{"compound": "gaseous tBu", "system": "name: tert-butyl radical", "method": "B2GP-PLYP-D3(BJ)//ωB97X-D3(BJ)", "adiabatic IP [eV]": 6.71}
{"compound": "AsCV3", "space_group": "#63", "system": "at the r2SCAN equilibrium geometry, lattice constants ordered a < c < b", "method": "r²SCAN+SOC", "product of bulk resistivity and electron mean free path for current along a, with constant mean free path [×10⁻¹⁶ Ω m²]": 10.9, "ρ₀λ product along b (constant mean free path approximation) [×10⁻¹⁶ Ω m²]": 17.5, "c-axis ρ₀λ figure of merit in the constant-mean-free-path approximation [×10⁻¹⁶ Ω m²]": 11.3, "resistivity scaling figure of merit ρλ (constant-λ approximation, from orientation-averaged σ) [×10⁻¹⁶ Ω m²]": 12.6}
{"compound": "bare Ru(0001)", "system": "reaction RuO4 → RuO3* + O* at a full inhibitor layer of HCOOH (bound by HCOOH → CHO2* + ½ H2; 7.6 per nm²), 1.57 nm² cell", "method": "optB88-vdW//r²SCAN+rVV10", "remark": "not checked against measurements; other bonds change too", "reaction energy to the adsorbed products, relative to the separated reactants [eV]": -0.64}
{"compound": "SiO2(101) (α-cristobalite, single SiOH: 4.9 nm⁻²)", "system": "N atom (in C6H15HfN2; bonded to 2 C and Hf) of the adsorbed product of the step O-Hf(NEtMe)3* → O-Hf(NEtMe)(NMeCHMe)* + HNEtMe (earlier: Hf(NEtMe)4 binds at O-H and loses NEtMe as HNEtMe), surface concentration Γ = 0.61 nm⁻²", "method": "r²SCAN on r²SCAN+rVV10 geometries", "remark": "the product may have lower forms", "Bader atomic charge q(N) in the electronic ground state [e]": -1.29, "final-state Bader charge of N, including the core-hole charge [e]": -1.19, "increase in the adsorbate's Bader electron population with the core hole (an overestimate of the charge transfer)": 0.15}
{"compound": "Rh (rhodium)", "space_group": "#225", "system": "Ag_Rh center", "method": "GGA-PBEsol", "remark": "this method missed its lab check", "ΔE^f (hydrostatic, ΔV/V0 = -1.5%) [meV]": 78, "ΔE^f (hydrostatic, ΔV/V0 = +1.5%) [meV]": -78, "ΔEf at -2% biaxial strain in the (111) plane [meV]": 140, "ΔEf at +2% biaxial strain in the (111) plane [meV]": -167, "formation energy change ΔE_form (uniaxial stress ∥ [100], -1% strain) [meV]": 18, "formation energy change ΔE_form (uniaxial stress ∥ [100], +1% strain) [meV]": -22}
{"compound": "gas-phase negative ion formation via e⁻ + CHF3 → CF3⁻ + H", "method": "CCSD(T)//ωB97X-D3(BJ)", "remark": "not checked against measurements", "thermochemical threshold at 0 K [eV]": 2.77}
{"compound": "c-BN", "system": "Zn on B's site, charge +1, 2 unpaired electrons, no free-carrier scattering", "method": "HSE06 (partly with r²SCAN force constants) + T-matrix and Boltzmann transport", "remark": "the same calculation in r2SCAN missed its lab check on dopants that give free carriers; the defect's scattering is probably a little low; leaves out scattering by the defect's spin or reorientation; rough, as its spin state depends on the k-points", "κL at 300 K with 1 × 10¹⁷ defects/cm³ [W/mK]": 899, "lattice thermal conductivity at 300 K for a defect concentration of 1 × 10¹⁸ cm⁻³ [W/mK]": 856, "phononic thermal conductivity at 300 K with 1 × 10¹⁹ defects per cubic centimetre [W/mK]": 677, "lattice thermal conductivity κL (300 K, 1e20 defects/cm³) [W/mK]": 327, "κL at 300 K with 1 × 10²¹ defects/cm³ [W/mK]": 97.6}
{"compound": "low-density amorphous structure of InGaZnO4 at 4.75 grams per cubic centimetre", "system": "O atom (bonded to 2 In and 1 Ga; 3.42 Å from the defect) at an O vacancy holding one H (charge -1; as H on metal; the missing O was bonded to 2 In, 1 Ga and 1 Zn; nearest metals Ga at 1.7 Å, Zn at 2.6 Å, In at 2.6 Å, In at 3.0 Å and Zn at 3.4 Å)", "method": "LAK on r²SCAN geometries", "remark": "such values missed their lab check; a learned potential made the glass; it may ionize in a larger cell; metals trap two of the electrons, and in HSE06 such forms are almost never as stable as charge +1; includes a lasting rearrangement of the glass", "¹⁷O C_Q [MHz]": 4.63}
{"compound": "amorphous Al2O3 surface with an OH density of 7.2 nm⁻²", "system": "reaction MoO2Br2 → MoO2Br* + Br*, A = 1.11 nm² per cell", "method": "rev-vdW-DF2//r²SCAN+rVV10", "remark": "r2SCAN+rVV10 missed its lab check on barriers; one patch of a glass that a learned potential made; other bonds change too; the slab has a lower form", "transition-state energy relative to the separated reactants [eV]": -0.15}
{"compound": "the gas-phase reaction N2H4 → NH2NH + H", "method": "a collision-limit estimate on CCSD(T)//PBE0-D3(BJ) with Lindemann falloff", "remark": "not checked against measurements", "log10 of the upper-bound first-order rate constant (s⁻¹) at 300 °C under 100 Pa of N2": -17.1}
{"compound": "substitutional Cl at the O site in a-InGaZnO with In:Ga:Zn = 1:3:2", "system": "site: O, original bonds: O–Ga 1.84 Å, O–Ga 1.85 Å, O–Zn 1.99 Å", "method": "r²SCAN", "remark": "a learned potential made the glass; not checked against measurements; one site in one model", "ΔE_rxn of O vacancy filling (½Cl2 reference, charge 0 → +1, EF = EC, negative when favored) [eV]": -1.88, "ΔE_rxn of O vacancy filling (½Cl2 reference, charge +2 → +1, EF = EC, negative when favored) [eV]": -2.17}
{"compound": "InGaZnO4 (R3m) with Si on 11.1% of the Ga sites (1.4×10²¹ cm⁻³)", "system": "crystal with Ga and Zn in separate layers, periodic array of neutral dopants, at the undoped r2SCAN lattice, no spin-orbit coupling", "method": "r²SCAN", "remark": "the same calculation in HSE06 missed its lab check", "m*_opt ∥ c (undoped host, rigid bands, same n) [mₑ]": 0.519, "conductivity effective mass perpendicular to c (pristine host, rigid-band model, same electron density) [mₑ]": 0.444}
{"compound": "SiH3 on Co/Si-terminated CoSi(100)", "method": "RPBE//rev-vdW-DF2", "remark": "the same calculation in rev-vdW-DF2 missed its lab check", "E_form using SiH4 gas and H2 gas as references [eV]": -0.65}
{"compound": "gas-phase reaction Zr(OMe)4(NH2Me) → Zr(OMe)4 + MeNH2", "method": "a collision-limit estimate on CCSD(T)//PBE0-D3(BJ)", "remark": "not checked against measurements", "upper limit of log10 k∞ (k∞ in s⁻¹) at 200 °C": 9.9, "upper limit of log10 k∞ (k∞ in s⁻¹) at 300 °C": 11.2, "upper limit of log10 k∞ (k∞ in s⁻¹) at 400 °C": 12.0}
{"compound": "(111)Si/SiO2 structure", "system": "O atom (bonded to 2 Si at 1.60 to 1.65 Å with an angle of 151°; 3.9 Å from the defect's centre; 0.9 Å into the amorphous SiO2 from the interface) at a Si dangling bond (backed by three Si, a centre of the Pb family) (charge 0; spin moment 1 μB; 0.8 Å into the Si from the interface) in a stack", "method": "r²SCAN ΔSCF on HSE06 geometries", "remark": "atoms' shifts narrowly missed their lab check; one small model of the interface; the mean of any spin-split line", "oxygen 1s binding energy minus its average over the interior of the amorphous SiO2 lacking the defect [eV]": -0.92}
{"compound": "AlN with 33.3% cation-site Lu doping in the layered-hexagonal (h-BN-type) phase, layers held planar", "system": "lattice-matched in plane to wurtzite (0001), biaxially strained by +1%, one SQS supercell (Al32Lu16N48)", "method": "r²SCAN+rVV10", "average Bader charge of Al [e]": 2.50, "average Bader charge of Lu [e]": 1.90, "average Bader charge of N [e]": -2.30}